We ran DFT (r2SCAN) on N at an O vacancy near the interface of SiO2 with Si-strained Si0.75Ge0.25(001) (in the Si0.75Ge0.25, 0.3 Å away from interface 1) (remark: one site in one model; one charge is only metastable; the same calculation in HSE06 missed its lab check) and found that its Fermi level position above the Si0.75Ge0.25 VBM where the stable charge state changes between 0 and -1 is -0.13 eV.